Computed values

- (110) cubic GaPdY$_2$ surface (Fm$\bar{3}$m), 5.0 Å thick: PBEsol E$_{surf}$ 1.09 J/m²
- tetragonal ordered AlP$_{0.5}$As$_{0.5}$ (I$\bar{4}$2d): HISS (remark: doubtful) electron effective mass m* 0.31 m0
- (11$\bar{2}$0) rhombohedral CoFe$_5$Mn$_2$ surface (R3m), 4.8 Å thick: PBEsol (remark: doubtful) ⟨d$_{NN}$⟩ 2.344 Å, separation of the film's two opposite outermost atomic planes 3.996 Å, smallest interatomic separation 2.305 Å
- V4Rh4Co (I4/mmm), (001) surface, 5.5 Å film: MACE-MPA-0 (machine-learned potential) E$_{surf}$ 2.39 J/m²
- cubic Cu$_7$LaO$_{12}$ (Im$\bar{3}$), neutral Cu vacancy (6-fold site), supercell size: 40 atoms: r2SCAN average nearest-neighbor outward relaxation at the defect site 0.122 Å, largest displacement of a host atom 0.177 Å
- rhombohedral Ni$_3$Mg$_2$B (R$\bar{3}$m), neutral Mg vacancy, 24-atom supercell, referenced to the pure elements: LDA (remark: doubtful: it includes the strain energy of another functional's geometry) energy of formation 1.77 eV
- Pd7Cu (Fm-3m), neutral Pd vacancy (next to 2 Cu and 10 Pd), 32-atom cell, Pd-rich: PBEsol (remark: doubtful) energy of formation 1.43 eV
- monoclinic Ni$_4$ZrHf$_2$Si$_4$ (C2/m), neutral interstitial Si, 33-atom supercell, referenced to the pure elements: PBEsol energy of formation 2.66 eV